Computed values

compound	symmetry	case	functional	remark	result
LuCu₂	Imma, orthorhombic	J ⟂ [111̄] within the (101) surface plane, single crystal, Fuchs-Sondheimer-type diffuse surfaces with p = 0	r2SCAN + a Boltzmann size-effect model	not checked against measurements; its bulk resistivity comes from a calculation that missed its lab check	resistivity at 295 K for a film thickness of 5 nm 33.2 μΩ·cm; resistivity at 295 K for a film thickness of 10 nm 27.5 μΩ·cm; resistivity at 295 K for a film thickness of 20 nm 24.6 μΩ·cm
Ca₂Pt₂Cd	Immm, orthorhombic	no grain boundaries, completely diffuse surface scattering, orientation average	PBEsol + a Boltzmann size-effect model	not checked against measurements; its bulk resistivity comes from a calculation that missed its lab check	resistivity at 295 K for a film thickness of 5 nm 25.7 μΩ·cm; resistivity at 295 K for a film thickness of 10 nm 18.6 μΩ·cm; resistivity at 295 K for a film thickness of 20 nm 14.6 μΩ·cm; resistivity at 295 K for a film thickness of 50 nm 12.2 μΩ·cm